When the point defect V_Ca[0] in CaB2S4 [Cc] (42-atom simulation cell, with respect to the elemental phases) is calculated with r2SCAN meta-GGA, the formation energy is 6.73 eV. When the point defect V_Li[0] in a sheet of SnLiBr3 (20-atom simulation cell, with respect to the elemental phases) is calculated with MACE-MPA-0+D3(BJ) (machine-learned potential), the formation energy is 2.64 eV. We ran DFT (PBEsol) on the point defect Mg_As[0] in Rh7Mg4As6 [Im-3m] (34-atom simulation cell, with respect to the elemental phases) and found that its formation energy is 0.69 eV. We ran PET-OMAD-S (machine-learned potential) on the point defect Ru_Pt[0] in Pt2RuSc3 [P4/mmm] (24-atom simulation cell, with respect to the elemental phases) and found that its formation energy is 1.23 eV. We ran MACE-MPA-0 (machine-learned potential) on the point defect H_i[0] in AlGaMn [P42/mmc] (24-atom simulation cell, with respect to the elemental phases) and found that its formation energy is 0.10 eV. When the point defect V_Te[0] (site 2 of 5) in Hg4MgTe5 [Cm] (30-atom simulation cell, with respect to the elemental phases) is calculated with r2SCAN meta-GGA, the formation energy is 1.27 eV. When the point defect V_Ni[0] (site 3 of 4) in Ni9TiSb2 [P4/mmm] (48-atom simulation cell, with respect to the elemental phases) is calculated with DFT-LDA (remark: doubtful: it includes the strain energy of another functional's geometry), the formation energy is 0.77 eV. When a neutral H interstitial in Ca2MgAu3Al4 [P-4m2] (30-atom cell, from the pure elements) is calculated with r²SCAN+D3(BJ), the formation energy is -0.30 eV. When a neutral Zr vacancy in Zr2Ru3In [P4/mmm] (24-atom cell, from the pure elements) is calculated with r2SCAN meta-GGA, the formation energy is 5.66 eV. We ran DFT (PBEsol) on the point defect Vac_Hf[0] in FeV3Hf2 [R-3m] (24-atom simulation cell, with respect to the elemental phases) and found that its formation energy is 5.04 eV. When the point defect Vac_Ga[0] (10-fold site) in Ga3V5 [Fmmm] (V-rich case, periodic cell with 32 atoms) is calculated with r²SCAN+SOC (remark: doubtful: it includes the strain energy of another functional's geometry), the formation energy is 3.13 eV. We ran DFT (PBEsol) on the point defect V_Nb[0] (site 2 of 4) in IrWNb6 [Amm2] (32-atom simulation cell, with respect to the elemental phases) and found that its formation energy is 2.58 eV. We ran r²SCAN+rVV10 on the point defect V_Mn[0] in ZnNi2Mn [P4/mmm] (32-atom simulation cell, with respect to the elemental phases) (remark: doubtful: it includes the strain energy of another functional's geometry) and found that its formation energy is 2.63 eV. We ran DFT-LDA on the point defect P_Sb[0] (site 1 of 3) in Ga8PAs4Sb3 [Cm] (32-atom simulation cell, with respect to the elemental phases) (remark: doubtful: it includes the strain energy of another functional's geometry) and found that its formation energy is -0.25 eV. We ran r2SCAN meta-GGA on the point defect V_Ti[0] in TiSi4C5 [I-4] (40-atom simulation cell, with respect to the elemental phases) and found that its formation energy is 6.95 eV. When the point defect Al_V[0] in AlRh6V [P4/mmm] (32-atom simulation cell, with respect to the elemental phases) is calculated with HSE06 hybrid DFT (remark: doubtful: it includes the strain energy of another functional's geometry), the formation energy is -0.31 eV. When the point defect Ge_i[0] in Pt2WGe3 [Pmc21] (24-atom simulation cell, with respect to the elemental phases) is calculated with r²SCAN+SOC (remark: doubtful: it includes the strain energy of another functional's geometry), the formation energy is 5.10 eV. When the point defect Cu_i[0] in ZrBa2GeO6 [Fm-3m] (40-atom simulation cell, with respect to the elemental phases) is calculated with r²SCAN+D3(BJ)-ATM, the formation energy is 7.19 eV. We ran SCAN+rVV10 on the point defect V_P[0] (site 3 of 4) in AlIn5P6 [Pmm2] (24-atom simulation cell, with respect to the elemental phases) (remark: doubtful: it includes the strain energy of another functional's geometry) and found that its formation energy is 2.77 eV. When the point defect V_As[0] (next to 2 Al and 2 In) in AlGa2InAs4 [Pmm2] (32-atom simulation cell, with respect to the elemental phases) is calculated with MS-B86bl (remark: doubtful: it includes the strain energy of another functional's geometry), the formation energy is 2.83 eV. When the point defect V_Ta[0] (site 2 of 5) in MoWTa14 [P4/mmm] (32-atom simulation cell, with respect to the elemental phases) is calculated with HSE06 hybrid DFT (remark: doubtful: it includes the strain energy of another functional's geometry), the formation energy is 3.27 eV. We ran DFT (PBEsol) on the point defect Sc_Sn[0] (site 1 of 3) in Sn2Ru3Sc [P-3m1] (36-atom simulation cell, with respect to the elemental phases) and found that its formation energy is 0.23 eV. When a neutral Rb vacancy in Rb2LiTiCl6 [P-3m1] (30-atom cell, from the pure elements) is calculated with r²SCAN+D3(BJ) (remark: doubtful: it includes the strain energy of another functional's geometry), the formation energy is 3.64 eV. When a neutral Sb vacancy (site 2 of 3) in Y2ZnSb4 [P-4m2] (28-atom cell, from the pure elements) is calculated with PET-OMAD-S (machine-learned potential), the formation energy is 0.98 eV.